Compound & Space group & Method & Remark & Result \\
\hline
BaFe3(PO4)3 & Imma, #74 & r2SCAN+U & the magnetic order is undecided & net magnetization 0.00 μ_B/atom \\
Co3Zn & P6_3/mmc, #194 & r2SCAN & - & mean atomic volume 11.4 Å^3/atom \\
Ta3NiSe & Pmc2_1, #26 & r2SCAN+rVV10 & - & E_f -0.29 eV/atom \\
NaAgI2 & P4/nmm, #129 & r2SCAN & - & calculated electronic band gap 2.30 eV \\
Fe2HfBr10 & P-1 & r2SCAN+rVV10 & - & mean atomic volume 28.8 Å^3/atom \\
KBa2InS4 & Ama2, #40 & r2SCAN+rVV10 & - & net magnetization 0.00 μ_B/atom \\
PBr7Cl10 & R3, #146 & r2SCAN+D3 & - & E_f -0.32 eV/atom \\
Ca5Sn & I4/mcm, #140 & PBE & - & net magnetization 0.00 μ_B/atom \\
NaLi2Sb & Fm-3m, #225 & r2SCAN+rVV10 & - & density ρ 3.38 g/cm3; energy relative to competing phases -15 meV/atom; atomization energy per atom 2.49 eV/atom \\
tetragonal YC2 & - & r2SCAN & - & G 47 GPa; Young's modulus (Y) 124 GPa \\
CsCuCo2O6 & P-1, #2 & r2SCAN & - & largest atom-resolved magnetic moment 0.81 μB; saturation magnetisation μ_0M_s 0.00 T; magnetic energy difference ΔE = E_other − EFM (lowest-energy other order) -21 meV per magnetic atom \\
TaMoC & P2_1/c, #14 & r2SCAN & - & E_f -0.41 eV/atom \\